DFT results

RPBE//rev-vdW-DF2 gives COOH adsorbed on Mo(110) precovered with 7.1 CO per nm² (1.12 nm² cell) (remark: the same calculation in rev-vdW-DF2 missed its lab check on clean surfaces) an energy of formation from H₂O(g), CH₄(g) and H₂(g) of 1.65 eV and a shift in adsorption energy vs. the clean surface (positive if weaker) of 0.11 eV. HSE06 ΔSCF on r²SCAN+rVV10 geometries predicts that an N atom (in C5H16NSi2; bonded to H and 2 Si, and to Al of the surface) of reacted SiMe3(NHSiMe3) (split into C5H16NSi2 (on Al and N) and CH3 (on Al)) on clean (10-10)-oriented AlN surface (surface concentration Γ = 0.59 nm⁻²) (remark: not checked against measurements; other products may be lower) has a core-level N 1s binding-energy shift relative to N bonded to H and 2 Si in gaseous SiMe3(NHSiMe3) of 0.89 eV.